Calculated properties

C8H9ClN4O (P-1)
functional: r²SCAN+rVV10 shifted to the HSE06 gap
index of refraction at 589 nm for light polarized 53° from the c-axis: 1.53
refractive index for 589 nm light polarised at an angle of 18° to the a-axis: 1.90
refractive index at 589 nm in a direction 25° from the b axis: 2.11

Na2 Ni1 O8 Se2 (P-1, no. 2)
functional: r²SCAN+U shifted to the HSE06 gap
index of refraction at 589 nm for light polarized 31° from the c-axis: 1.65
refractive index for 589 nm light polarised at an angle of 47° to the a-axis: 1.71
refractive index at 589 nm in a direction 40° from the b axis: 1.76

Rb3ScNp2O9 (rubidium scandium neptunium oxide) (P-3m1, no. 164)
functional: r²SCAN shifted to the HSE06 gap
ordinary-ray index of refraction at a wavelength of 589 nm: 2.24
c-axis refractive index at 589 nm: 2.25

C16H13N3O5S (P-1, no. 2)
functional: r²SCAN+rVV10 shifted to the HSE06 gap
refractive index at 589 nm in a direction 30° from the b axis: 1.55
refractive index for 589 nm light polarised at an angle of 26° to the a-axis: 2.00
index of refraction at 589 nm for light polarized 8° from the c-axis: 2.17

C13H16BNO2 (C2/c)
functional: r²SCAN+rVV10 shifted to the HSE06 gap
refractive index for 589 nm light polarised at an angle of 9° to the a-axis: 1.52
n (λ = 589 nm, E nearly ⊥ ab): 1.70
nb(589 nm): 1.89

N2S3O2 (C2/c)
functional: r²SCAN+rVV10 shifted to the HSE06 gap
index of refraction at 589 nm for light polarized 24° from the c-axis: 1.74
nb(589 nm): 1.99
refractive index for 589 nm light polarised at an angle of 17° to the a-axis: 3.96

Bi2S3 (bismuth sulfide) (R-3c, no. 167)
functional: r²SCAN shifted to the HSE06 gap+SOC
ordinary-ray index of refraction at a wavelength of 589 nm: 4.65
c-axis refractive index at 589 nm: 5.05

C10H10CoI (Cmcm, no. 63)
functional: r²SCAN+rVV10 shifted to the HSE06 gap
index of refraction along a at a wavelength of 589 nm: 2.16
nb(589 nm): 1.83
c-axis refractive index at 589 nm: 1.82

Rb3LaAc2S6 (rubidium lanthanum actinium sulfide) (C2/m, no. 12)
functional: r²SCAN+rVV10 shifted to the HSE06 gap
index of refraction at 589 nm for light polarized 33° from the c-axis: 2.09
nb(589 nm): 2.20
refractive index for 589 nm light polarised at an angle of 50° to the a-axis: 2.20

triplite-type Co2(PO4)F (C2/c)
functional: r²SCAN+U shifted to the HSE06 gap
nb(589 nm): 1.72
refractive index for 589 nm light polarised at an angle of 10° to the a-axis: 1.72
index of refraction at 589 nm for light polarized 19° from the c-axis: 1.73

K2SrV3F12 (potassium strontium vanadium fluoride) (C2/m, no. 12)
functional: r²SCAN+U shifted to the HSE06 gap
index of refraction at 589 nm for light polarized 49° from the c-axis: 0.96
nb(589 nm): 1.29
refractive index for 589 nm light polarised at an angle of 10° to the a-axis: 1.49

PmTm3S6 (promethium thulium sulfide) (P21/m, no. 11)
functional: r²SCAN shifted to the HSE06 gap
refractive index for 589 nm light polarised at an angle of 7° to the a-axis: 2.64
nb(589 nm): 2.68
n (λ = 589 nm, E nearly ⊥ ab): 2.68